Calculated properties

According to DFT (PBEsol), tetragonal MnFe2Pt9 (P4/mmm) (in the unit cell of MnFe2Ni9) has a density of states within about 0.4 eV of the Fermi energy of 0.978 states/eV per atom, a spin polarization ratio near the Fermi energy of -11.18 % and a largest on-site spin moment of 3.016 μ_B. According to EAM (force field), γ′-Cu3Al (+1% biaxial strain parallel to (010)) has a mean atomic volume of 12.6 Å³/atom. At the DFT (PBEsol) level, tetragonal Pb2SSe (P4/mmm) shows a mean atomic volume of 27.1 Å³/atom. At the GLLB-SC level, trigonal Cd2Zn2SeSTe2 (P3m1) shows a reciprocal of the direction-averaged inverse hole effective mass of 0.266 m0.